Computed values

1. B2AsSb (11-20) (R3m, #160), 7.0 Å thick layer: LDA mean NN distance 2.064 Å, slab thickness d between the centres of the outermost atoms 5.958 Å, shortest interatomic distance 2.005 Å
2. VMoS2Se2 (P-6m2, #187), neutral interstitial H atom, 24-atom host supercell, chemical potentials taken from the elemental phases: MACE-MPA-0 (machine-learned potential) (remark: doubtful: it includes the strain energy of another functional's geometry) energy of formation 0.38 eV
3. Si3CSn2 (Imm2, #44): PBEsol cell volume per atom 20.4 Å^3/atom
4. Ga4TeSe3 (P3m1, #156), neutral Se vacancy (site 3 of 3), simulation box of 32 atoms: rVV10 average outward relaxation of the first-neighbor shell around the defect 0.113 Å, maximum host-atom displacement 0.584 Å
5. Zn2MgTe3 (P3m1, #156): PET-MAD-S 1.6 (machine-learned potential) cell volume per atom 30.1 Å^3/atom
6. Ga10P8SbAs (Pm, #6): SCAN direction-averaged hole mass mh (harmonic mean) 0.198 m0
7. Nb3AsP2 (Cm, #8): MACE-MPA-0 (machine-learned potential) cell volume per atom 16.2 Å^3/atom
8. Zn, thin (0001)-oriented layer, ~7 Å thick: MS2 calculated VBM–CBM gap 0.00 eV
9. NiPd (100) (C2/m, #12), 8.5 Å thick layer: PBEsol mean NN distance 2.500 Å, slab thickness d between the centres of the outermost atoms 6.528 Å, shortest interatomic distance 2.435 Å
10. YLa5O9 (R3, #146), N incorporated on the O sublattice (site 2 of 5), on 1 of 18 sublattice sites: PBE cell parameter a 6.763 Å, lattice constant c 18.36 Å, average bond length at the dopant site (4 nearest neighbors) 2.420 Å, change in cell volume per atom 0.181 %
11. ZnMgBr4 (P2/m, #10), atomically thin sheet, 2-layer: HSE06+D3(BJ) calculated minimum direct band gap 4.859 eV
12. AlGaAsSb (11-20) (R3m, #160), 12.6 Å thick layer: PBEsol mean NN distance 2.506 Å, slab thickness d between the centres of the outermost atoms 11.47 Å, shortest interatomic distance 2.438 Å
13. Ge2SiC (Cm), (010) surface, 4.7 Å film: PBEsol work function Φ 4.67 eV
14. Zr2Hf2P4ICl3, atomically thin sheet: PBEsol (remark: doubtful) electron affinity (EA) 4.50 eV
15. LuFe2 (Fd-3m), Zn substituting for Fe, 1 in 16: PBEsol (remark: doubtful) total spin magnetic moment of the cell 22.26 Bohr magnetons
16. WGeSi (I4mm, #107), Ta incorporated on the W sublattice, Ta doping level: 11.1%: PBEsol cell parameter a 3.259 Å, lattice constant c 8.029 Å, average bond length at the dopant site (10 nearest neighbors) 2.673 Å, change in cell volume per atom 0.743 %
17. MoWS3Se (Pm, #6): PBE+D3(BJ) cell parameter a 5.507 Å, lattice parameter b 3.183 Å, lattice constant c 12.32 Å
18. CSi2 (110) (Imma, #74), 11.3 Å thick layer: r²SCAN work function Φ 4.77 eV
19. ZnCd5SSe5 (Pm, #6), Al incorporated on the Cd sublattice (site 1 of 5), Al doping level: 20%: PBE cell parameter a 7.388 Å, lattice parameter b 4.279 Å, lattice constant c 10.50 Å, average bond length at the dopant site (4 nearest neighbors) 2.497 Å, change in cell volume per atom -1.324 %
20. Zr2HfSe6 (C2/m, #12), atomically thin sheet, 1 monolayer: PBE+D3(BJ) mean NN distance 2.680 Å, distance between the outermost atomic planes 3.196 Å, cell parameter a 3.751 Å, lattice parameter b 19.45 Å
21. Ge5Si7 (P3m1, #156), neutral Ge antisite on the Si site (site 2 of 7), simulation box of 36 atoms: HSE06 calculated width of the largest electronic gap close to EF 0.948 eV, calculated ε(lowest unoccupied) − ε(highest occupied) 0.948 eV
22. B2 IrAl (Pm-3m), (110) surface, 14.8 Å film: LDA (remark: doubtful: it includes the strain energy of another functional's geometry) surface energy per unit area 2.10 J/m^2
23. Al2AsSb (11-20) (P3m1, #156), 6.3 Å thick layer: PBEsol calculated minimum direct band gap 0.917 eV
24. TaLaSr2As4 (C2/m, #12): revPBE (remark: doubtful: it includes the strain energy of another functional's geometry) ΔEf -0.96 eV/atom